First-principles data

[r2SCAN+rVV10] In₂ZrSe₃ (P2₁/m, No. 11), S_Se (3-fold site), site fraction 1/12: substitutional energy = -0.44 eV
[HSE06] Ag₂Cr₂SiS₆ (C2/m, No. 12), (010) slab, 10.2 Å slab (remark: not the ground state): electron affinity (EA) = 4.23 eV
[PET-OMat-S (machine-learned potential)] V₂CSi (P6₃/mmc, No. 194), Va_Si⁰, pure-element reservoirs, 32-atom supercell: formation energy E_f = 1.83 eV
[PBEsol] BaSr₅N₃H₃ (P31m, No. 157): atomic volume = 19.4 Å^3/atom
[r²SCAN] HfRhNi₂ (P4/mmm, No. 123), Co_Rh, site fraction 1/8: a = 3.744 Å, lattice constant c = 3.823 Å, ⟨d⟩ from the doped site to its 12 NNs = 2.640 Å, relative change in volume per atom = -0.724 %
[HSE06] BaPtAuBi₂ (P2₁/m, No. 11): calculated E_gap = 0.00 eV
[SOGGA] BaAu₂AlSn (P4/nmm, No. 129), Sn_Au⁰ (4-fold site), 30-atom supercell (remark: doubtful: a label or description may not fit the structure that was computed): density of electronic states g(E) within roughly 0.4 eV on either side of the Fermi level = 0.460 states/eV per atom
[PBEsol+DMFT] ZrV2Te6 (C2/m), sheet, 2 layers: largest lasting magnetic moment of any d shell in the paramagnetic regime = 1.424 Bohr magnetons, highest instantaneous on-site magnetic moment of the d electrons = 2.259 Bohr magnetons, quasiparticle mass enhancement 1/Z = 2.370
[r²SCAN] AgAu₃C₄N₄S₄ (P1, No. 1): atomic volume = 19.3 Å^3/atom
[r²SCAN] Mg₂Pt₄Pd₂B, slab model of the (101) surface, ~9 Å slab cut parallel to {111} of the cubic parent structure, with Hg occupying the outermost Mg sites: work function Φ = 5.11 eV
[PBEsol] Zn8Se4TeS3 (R3m): harmonic average of the effective mass of holes over crystal directions = 0.258 m₀, energy relative to the composition-weighted average of Zn₂SeTe and Zn₂SeS in their R3m forms = 13.11 meV atom⁻¹
[HSE06] Zr2Si (I4/mcm), Bi substituting for Si, 1 in 8: substitutional energy = 1.64 eV